Simulation summary

β-Si3N4(0001) (NH2: 6.0 nm⁻², NH: 6.0 nm⁻²), band of the symmetric N-H stretch of weakly hydrogen-bonded NH2 bonded to Si (one mode per cell) at the reacting site after the step N-H* + SiMe3Cl → N-SiMe2Cl* + CH4, cell area 1.5 nm²; rev-vdW-DF2 (remark: not checked against measurements; the product may have lower forms); per-cell infrared absorption intensity for light polarized normal to the surface: 5.9 km/mol
the aqueous cleavage of the Si-C bond of Si(OH)F2-CH2SiH3 (a cluster model of SiC or SiCO) by water, 3 further explicit waters, in pure water, associative path; ωB97M-V/C-PCM//B3LYP-D4 (remark: this method missed its lab check); Gibbs energy of activation at 25 °C taken as the largest increase from the reactants or any preceding minimum: 168.0 kJ/mol; log₁₀(k_TST/s⁻¹) per bond (pure H₂O, 25 °C): -16.6